Calculated properties

Crystal; Symmetry; Method; Result
Sc2CBr2; P-3m1; r2SCAN+rVV10 shifted to the HSE06 gap; "zero-frequency electronic refractive index 2.67; high-frequency relative permittivity 7.11; index of refraction at 589 nm 3.52; long-wavelength birefringence 0.260; birefringence Δn at 589 nm 1.102; photon energy hν at the 1 per micron onset of direct absorption 2.01 eV"
lanthanum thorium sulfide (La2Th2S7); Imm2; r2SCAN shifted to the HSE06 gap; "zero-frequency electronic refractive index 2.72; high-frequency relative permittivity 7.40; index of refraction at 589 nm 2.95; long-wavelength birefringence 0.029; birefringence Δn at 589 nm 0.035; photon energy hν at the 1 per micron onset of direct absorption 2.56 eV"
C14H12BBrF4O2; P-1; r2SCAN+rVV10 shifted to the HSE06 gap; "zero-frequency electronic refractive index 1.73; high-frequency relative permittivity 2.99; index of refraction at 589 nm 1.77; long-wavelength birefringence 0.268; birefringence Δn at 589 nm 0.298; V-number 25"
C20H28Ag2N4O10S2; P-1; r2SCAN+rVV10 shifted to the HSE06 gap; "zero-frequency electronic refractive index 1.77; high-frequency relative permittivity 3.15; index of refraction at 589 nm 1.82; long-wavelength birefringence 0.258; birefringence Δn at 589 nm 0.289; V-number 26"
BaZn(CO3)F2; P6_3/m; r2SCAN shifted to the HSE06 gap; "zero-frequency electronic refractive index 1.65; high-frequency relative permittivity 2.71; index of refraction at 589 nm 1.66; long-wavelength birefringence 0.095; birefringence Δn at 589 nm 0.099; V-number 75"
MnP3O9 (manganese tris(metaphosphate)); P2_12_12_1; r2SCAN+U shifted to the HSE06 gap; "zero-frequency electronic refractive index 1.68; high-frequency relative permittivity 2.83; index of refraction at 589 nm 1.71; long-wavelength birefringence 0.086; birefringence Δn at 589 nm 0.100; V-number 38"
lanthanum nickel gallium oxide (La2NiGaO6); C2/m; r2SCAN+U shifted to the HSE06 gap; "zero-frequency electronic refractive index 2.42; high-frequency relative permittivity 5.85; index of refraction at 589 nm 3.02; long-wavelength birefringence 0.306; birefringence Δn at 589 nm 0.476; photon energy hν at the 1 per micron onset of direct absorption 2.14 eV"
lanthanum gallium titanium oxide (LaGaTiO5); C2/c; r2SCAN shifted to the HSE06 gap; "zero-frequency electronic refractive index 2.07; high-frequency relative permittivity 4.27; index of refraction at 589 nm 2.12; long-wavelength birefringence 0.053; birefringence Δn at 589 nm 0.063; V-number 27"
GdCrSeO6; P-31c; r2SCAN+U shifted to the HSE06 gap; "zero-frequency electronic refractive index 2.01; high-frequency relative permittivity 4.03; index of refraction at 589 nm 2.05; long-wavelength birefringence 0.091; birefringence Δn at 589 nm 0.107; V-number 32"
francium copper chloride (FrCuCl6); P-1; r2SCAN+rVV10 shifted to the HSE06 gap; "zero-frequency electronic refractive index 1.99; high-frequency relative permittivity 3.97; index of refraction at 589 nm 2.03; long-wavelength birefringence 0.153; birefringence Δn at 589 nm 0.667; photon energy hν at the 1 per micron onset of direct absorption 1.96 eV"
scandium iridium oxide (Sc6IrO12); R-3; r2SCAN shifted to the HSE06 gap; "zero-frequency electronic refractive index 2.32; high-frequency relative permittivity 5.40; index of refraction at 589 nm 2.60; long-wavelength birefringence 0.025; birefringence Δn at 589 nm 0.107; photon energy hν at the 1 per micron onset of direct absorption 2.21 eV"
Ag2PbNpCl8; P-1; r2SCAN+rVV10 shifted to the HSE06 gap; "zero-frequency electronic refractive index 1.96; high-frequency relative permittivity 3.86; index of refraction at 589 nm 2.04; long-wavelength birefringence 0.139; birefringence Δn at 589 nm 0.201; photon energy hν at the 1 per micron onset of direct absorption 2.48 eV"
barium bismuth aluminum oxide (Ba2BiAlO6); R-3m; r2SCAN shifted to the HSE06 gap; "zero-frequency electronic refractive index 2.03; high-frequency relative permittivity 4.13; index of refraction at 589 nm 2.11; long-wavelength birefringence 0.013; birefringence Δn at 589 nm 0.012; photon energy hν at the 1 per micron onset of direct absorption 3.04 eV"
rubidium cerium scandium telluride (Rb3Ce2ScTe6); C2/m; r2SCAN+rVV10 shifted to the HSE06 gap; "zero-frequency electronic refractive index 2.29; high-frequency relative permittivity 5.23; index of refraction at 589 nm 2.43; long-wavelength birefringence 0.136; birefringence Δn at 589 nm 0.184; photon energy hν at the 1 per micron onset of direct absorption 2.63 eV"
Li4FeRuO6; C2; r2SCAN+U shifted to the HSE06 gap; "zero-frequency electronic refractive index 2.29; high-frequency relative permittivity 5.25; index of refraction at 589 nm 2.51; long-wavelength birefringence 0.191; birefringence Δn at 589 nm 0.308; photon energy hν at the 1 per micron onset of direct absorption 2.54 eV"
AgScP2Se6; P-31c; r2SCAN+rVV10 shifted to the HSE06 gap; "zero-frequency electronic refractive index 2.75; high-frequency relative permittivity 7.56; index of refraction at 589 nm 3.07; long-wavelength birefringence 0.355; birefringence Δn at 589 nm 0.490; photon energy hν at the 1 per micron onset of direct absorption 2.49 eV"